First-principles data

the gas-phase dissociative ionization e⁻ + RhCp(cod) → Rh(cod) + Cp⁺ + 2 e⁻ (cod: 1,5-cyclooctadiene) was studied in B2GP-PLYP-D3(BJ)//ωB97X-D3(BJ) (remark: not checked against measurements), where its thermochemical threshold at 0 K equals 12.49 eV.